La<sub>2</sub>TeH<sub>4</sub> (#166) by mBEEF => formation energy from the elements -1.0 eV atom⁻¹
Y<sub>2</sub>Ir<sub>2</sub>Cu (#71) by r2SCAN => formation energy from the elements -0.7 eV atom⁻¹
LaTiRh2Zn (I-4m2) by r2SCAN+rVV10 => formation energy from the elements -0.7 eV atom⁻¹
WTiN (#10) by HSE06 (remark: doubtful: it includes the strain energy of another functional's geometry) => formation energy from the elements -0.7 eV atom⁻¹
PtAlPb (#216) by HSE06 => formation energy from the elements -0.5 eV atom⁻¹
BiSb<sub>3</sub>O<sub>2</sub>Se<sub>4</sub> (#8) by r2SCAN => formation energy from the elements -0.6 eV atom⁻¹
BaLaH<sub>5</sub> (#15) by HSE06 => formation energy from the elements -0.5 eV atom⁻¹
MoPt (P4/nmm) by PBEsol => formation energy from the elements -0.2 eV atom⁻¹
Ag<sub>2</sub>CdSnS<sub>2</sub>Se<sub>2</sub> (#5) by r2SCAN+D3(BJ) => formation energy from the elements -0.4 eV atom⁻¹
Cs2Rb3H5 (C2/m) by PBEsol => formation energy from the elements -0.2 eV atom⁻¹
LuInP<sub>2</sub>O<sub>8</sub> (#119) by PBEsol => formation energy from the elements -2.6 eV atom⁻¹
LaInSi (Pmmm) by r2SCAN => formation energy from the elements -0.6 eV atom⁻¹